compound & method & remark & 0 K thermochemical threshold energy [eV] \\
\hline
the gas-phase dissociative electron attachment e⁻ + SO2(OH) → SO(OH)⁻ + O & ωB97M-V//ωB97X-D3(BJ) & not checked against measurements & 2.70 \\
dissociative electron attachment to gas-phase SiH₃Cl yielding SiH₃⁻ + Cl & PBE0-D3(BJ)//ωB97X-D3(BJ) & not checked against measurements & 3.23 \\
dipolar dissociation (DD) channel e⁻ + Al(SH)₂ → [SH]⁻ + [Al(SH)]⁺ + e⁻ (gas phase) & B2GP-PLYP-D3(BJ)//ωB97X-D3(BJ) & not checked against measurements & 8.56 \\
the gas-phase dissociative electron attachment e⁻ + AlH(tBu) → AlH⁻ + tBu & PBE0-D3(BJ)//ωB97X-D3(BJ) & not checked against measurements & 1.12 \\